Calculated properties

We ran LDA on r2SCAN+rVV10 geometries on a free-standing (001) slab of antipolar orthorhombic (Pbca) Hf0.5Zr0.5O2 with 6 cation layers (indexing cell 10.0 × 5.2 × 5.1 Å, alternate-plane Hf/Zr order, substitution per face: 2 NH for O per 53 Å²) (remark: not checked against measurements; sensitive to the arrangement of H) and found that its abs(E_vac(top face) − E_vac(bottom face)) is 0.00 eV.
When the reaction Ni(dmap)2* → Ni(CH3N(CH3)CHCH(CH3)O)(dmap)* + H* on Ni/Si-terminated NiSi(111) precovered with 3.9 CH3 per nm² (1.54 nm² cell, dmap: 1-dimethylamino-2-propoxide) is calculated with harmonic transition-state theory on optB88-vdW//rev-vdW-DF2 (remark: the same calculation in rev-vdW-DF2 missed its lab check on clean surfaces' barriers; a bond is so stretched that an adsorbate may be little more than its pieces; the layer rearranges into a higher form than its reference, and a lower one may exist; may be too fast, as any rise to the separated fragments isn't counted), the log10 of the forward rate coefficient in s⁻¹ at 200 °C is -7.4, the log10 of the forward rate coefficient in s⁻¹ at 300 °C is -3.7 and the log10 of the forward rate coefficient in s⁻¹ at 400 °C is -1.1.